Computed values

MgAu5 (P-62m, hexagonal) by DFT (r2SCAN) => room-temperature resistivity 6.5 uOhm cm
SrMg2Ga2 (I4/mmm, tetragonal) by DFT (r2SCAN) => room-temperature resistivity 14.3 uOhm cm